We ran HSE06 on aluminum-site tin (Sn_Al) in intermetallic MgY₂Al (P4/mmm, tetragonal) (1 in 8) and found that its electronic density of states near the Fermi level (within about 0.4 eV) is 0.519 states/eV per atom.
When ordered Mg₀.₂₅Cd₀.₅Zn₀.₂₅Te (R3m, rhombohedral) is calculated with DD-PBE0, the computed width of the largest electronic gap close to EF is 1.814 eV and the computed HOMO-LUMO energy gap ΔEHL is 1.814 eV.
We ran PBEsol on the (11-20) surface plane of ordered CdS₀.₂Te₀.₈ (R3m, rhombohedral) (6.8 Å film) and found that its computed minimum vertical band gap is 1.496 eV.
When silicon-site aluminum (Al_Si) in iron silicide (Fe₂Si) (P-3m1, trigonal) (1 in 12) is calculated with PBEsol+DMFT, the largest persistent d-electron local moment in the paramagnet is 2.289 Bohr magnetons and the maximum equal-time d-shell moment is 2.568 Bohr magnetons.